1. wurtzite MgTe (P63mc), temperature: 300: HSE06 highest principal lattice thermal conductivity at 300 K from the Peierls–Boltzmann equation with the HSE06 hybrid functional 17.28 W/(m·K), isotopically pure mean κ_L at 300 K (HSE06, BTE) 16.00 W/(m·K), 4ph share of the total scattering rate of heat-carrying phonons at 300 K (HSE06 phonon BTE) 20.1 %, mean free path above which phonons carry half of the heat at 300 K (Boltzmann transport, HSE06) 128.8 nm, lattice thermal conductivity κ_a at 300 K (Boltzmann transport, HSE06 hybrid functional) 14.26 W/(m·K), phononic thermal conductivity κ_ph parallel to the crystallographic b axis at 300 K from the BTE at the HSE06 level 14.26 W/(m·K)
2. silver cadmium aluminum telluride AgCdAlTe3 (#8): HSE06 highest principal lattice thermal conductivity at 300 K from the Peierls–Boltzmann equation with the HSE06 hybrid functional 2.61 W/(m·K)
3. Sc2O2Se (#164), temperature: 300: HSE06 highest principal lattice thermal conductivity at 300 K from the Peierls–Boltzmann equation with the HSE06 hybrid functional 12.36 W/(m·K), isotopically pure mean κ_L at 300 K (HSE06, BTE) 12.06 W/(m·K), 4ph share of the total scattering rate of heat-carrying phonons at 300 K (HSE06 phonon BTE) 4.8 %, mean free path above which phonons carry half of the heat at 300 K (Boltzmann transport, HSE06) 27.5 nm, lattice thermal conductivity κ_a at 300 K (Boltzmann transport, HSE06 hybrid functional) 12.36 W/(m·K), phononic thermal conductivity κ_ph parallel to the crystallographic b axis at 300 K from the BTE at the HSE06 level 12.36 W/(m·K)
4. calcium zinc oxide CaZn4O5 (#156): HSE06 highest principal lattice thermal conductivity at 300 K from the Peierls–Boltzmann equation with the HSE06 hybrid functional 17.98 W/(m·K)
5. Y2SiSe (I41/amd), temperature: 300: HSE06 (remark: without scattering by electrons; metallic, and in good metals electrons carry most of the heat; the lattice part leaves out scattering by electrons, so may be too high) highest principal lattice thermal conductivity at 300 K from the Peierls–Boltzmann equation with the HSE06 hybrid functional 22.11 W/(m·K), isotopically pure mean κ_L at 300 K (HSE06, BTE) 21.68 W/(m·K), lattice thermal conductivity κ_a at 300 K (Boltzmann transport, HSE06 hybrid functional) 22.11 W/(m·K), phononic thermal conductivity κ_ph parallel to the crystallographic b axis at 300 K from the BTE at the HSE06 level 22.11 W/(m·K), HSE06 lattice thermal conductivity κ_lat in the c direction at 300 K from the phonon Boltzmann equation 18.06 W/(m·K)
6. ilmenite CdSnO3 (#148): HSE06 highest principal lattice thermal conductivity at 300 K from the Peierls–Boltzmann equation with the HSE06 hybrid functional 8.21 W/(m·K), relative increase in HSE06 κ_ph at T = 300 K with all elements monoisotopic 1.3 %
7. copper tantalum oxide CuTaO3 (#12), temperature: 300: HSE06 highest principal lattice thermal conductivity at 300 K from the Peierls–Boltzmann equation with the HSE06 hybrid functional 6.95 W/(m·K), isotopically pure mean κ_L at 300 K (HSE06, BTE) 4.37 W/(m·K), 4ph share of the total scattering rate of heat-carrying phonons at 300 K (HSE06 phonon BTE) 11.0 %, mean free path above which phonons carry half of the heat at 300 K (Boltzmann transport, HSE06) 68.0 nm, lattice thermal conductivity κ_a at 300 K (Boltzmann transport, HSE06 hybrid functional) 4.58 W/(m·K), phononic thermal conductivity κ_ph parallel to the crystallographic b axis at 300 K from the BTE at the HSE06 level 3.60 W/(m·K)
8. chalcopyrite ZnSiAs2: HSE06 highest principal lattice thermal conductivity at 300 K from the Peierls–Boltzmann equation with the HSE06 hybrid functional 21.18 W/(m·K)